Calculated properties

r²SCAN run on an extra Fe atom in organosilicate glass (SiCOH) with two methyl groups to three Si, charge +1, mean over cells (remark: the glass is a bond-switching model) finished: Bader charge of Fe (at the transition state of migration) = 0.85 e, net spin moment (at the transition state of migration) = 3 μB, distance from Fe to its nearest atom (at the transition state of migration) = 1.90 Å, strain energy of the glass (at the transition state of migration) = 0.67 eV
r²SCAN run on Mo3Si in Pm-3n, Fe migration by the interstitial mechanism finished: Bader charge of Fe (at the transition state) = -0.80 e, magnetic moment of Fe (at the transition state) = 1.13 μB, relaxation volume (at the transition state) = 18.4 Å³, shortest Fe-Si distance (at the transition state) = 2.05 Å, shortest Fe-Mo distance (at the transition state) = 2.11 Å